r2SCAN run on Sr₃P₃N₇ (P2/c) finished: E above hull = 0.0 meV atom⁻¹, cohesive energy (E_coh) = 4.95 eV per atom, crystal density = 4.29 g/cc
r2SCAN run on PdIn₆Ga₂O₈ (Fm3̄m), at 600 K finished: cutoff frequency for 50% of the phonon heat transport in 100 nm grains = 63 1/cm, cutoff frequency for 90% of the phonon heat transport in 100 nm grains = 140 1/cm
r2SCAN run on post-perovskite NaZnF3 (Cmcm) finished: root mean square displacement (RMSD) of F along the crystallographic a axis at 298 K = 0.101 Å, RMS atomic displacement (F, b axis, 298 K) = 0.105 Å, u_rms,∥c(F, 298 K) = 0.107 Å
r2SCAN run on Ca3Al3SbSi2O14 (P321), at 300 K finished: lattice contribution to the thermal conductivity = 1.9 W/m·K, kL (no isotope scattering) = 1.9 W/m·K, lattice thermal conductivity κL for 100 nm grains = 1.8 W/m·K, thermal diffusivity of the lattice = 0.80 mm²/s, volumetric specific heat at constant volume = 2.38 MJ/(m³ K), heat-capacity-weighted mean anharmonic linewidth relative to frequency (%) = 3.8